When Ag2CdGeSe4 (space group I-4, tetragonal) is calculated with HSE06 hybrid DFT, the formation energy is -0.42 eV atom⁻¹.